Simulation summary

AM05 predicts that ZB GaAs has a zone-center transverse-optic mode frequency ωTO of 261 cm^-1. Experiment gives it a zone-centre TO phonon of 269 cm⁻¹ (300 K, Raman).